Simulation summary

[GGA-PBE] CLu2 [R-3m]: enthalpy of formation = -0.3 eV per atom
[r2SCAN+rVV10] O7Pt2Tl2 [Fd-3m]: theoretical density = 11.55 g/cm3, energy above the lowest-energy combination of other phases = -162 meV per atom, cohesive energy = 4.27 eV per atom
[r2SCAN+rVV10] Nd2Te5 [Cmcm]: enthalpy of formation = -1.3 eV per atom
[r²SCAN] CoGeTh [Pnma]: enthalpy of formation = -0.6 eV per atom
[r²SCAN] Bi2CaCeO6 [P-1]: theoretical density = 7.23 g/cm3, cohesive energy = 5.14 eV per atom
[HSE06, with the vacuum from r2SCAN+rVV10] Br2O2TlY (001) [P2_1/m]: HSE06-calculated ionization energy (IE) = 8.14 eV, depth of the HSE06 conduction band minimum below the vacuum level = 5.62 eV
[VASP (PBE-D3)] C2H4 bound to the Ca atom in the −3% strained MgO(001) surface: binding energy Eb = 0.319 eV
[r²SCAN] HN2Ta6 [P-31m]: theoretical density = 15.50 g/cm3, cohesive energy = 7.29 eV per atom, DOS at the Fermi level = 0.621 per eV per atom